DFT results

| formula | space group | theory | mean interband ε″ (800–2500 nm) |
|---|---|---|---|
| trititanium aluminide | #194 | r2SCAN meta-GGA | 46 |
| Au9Cu2Pd | #123 | r2SCAN meta-GGA | 12 |
| Pt2MgBa2 | #72 | r2SCAN meta-GGA | 17 |
| SrZn2Ge2 | P4/nmm | r2SCAN meta-GGA | 13 |
| Mo2WTi3B4 | #38 | r2SCAN meta-GGA | 31 |
| Al7InSr2 | #115 | r2SCAN meta-GGA | 20 |
| Mg3Pt3In2 | P63/mcm | r2SCAN meta-GGA | 55 |
| Sn3ZnIr4Y2 | #115 | r2SCAN meta-GGA | 30 |